Calculations on YGe₃ in Cmcm with CHGNet 0.3.0 (machine-learned potential) yield a softest optical mode frequency at q = 0 (negative if unstable) of -36.32 1/cm.

With DFT (PBEsol), we obtain for super-Cmcm indium monoantimonide (uniaxial strain ∥ [100]: +2.4%, transverse dimensions constant) a softest optical mode frequency at q = 0 (negative if unstable) of 17.05 1/cm.

Calculations on Ca₃As₂P in P6̄2m (+0.75% uniaxial strain parallel to [0001]) with r2SCAN meta-GGA yield a softest optical mode frequency at q = 0 (negative if unstable) of 92.29 1/cm.

Calculations on PbSi₄C in Imm2 with r2SCAN meta-GGA yield a softest optical mode frequency at q = 0 (negative if unstable) of 75.93 1/cm.

With MACE-MPA-0 (machine-learned potential), we obtain for Co2Al2PbSi in Imma (on the lattice of Co2Al2SiGe) a softest optical mode frequency at q = 0 (negative if unstable) of 90.32 1/cm.

Calculations on SrPdF₆ in Fm3̄m (+3% equibiaxial strain in (001)) with r2SCAN meta-GGA yield a softest optical mode frequency at q = 0 (negative if unstable) of 24.30 1/cm, a mean electronic dielectric constant ε∞ of 2.115, a n_avg (long-wavelength limit, mean over directions) of 1.454 and a refractive index difference ne − no of 0.004.

With r2SCAN meta-GGA, we obtain for Ga4N3As in P3m1 (-3% uniaxial strain along [1-100]) a softest optical mode frequency at q = 0 (negative if unstable) of 54.44 1/cm.

Calculations on Ba₂PdAuP₂ in P6̄m2 with rev-vdW-DF2 yield a softest optical mode frequency at q = 0 (negative if unstable) of 63.44 1/cm.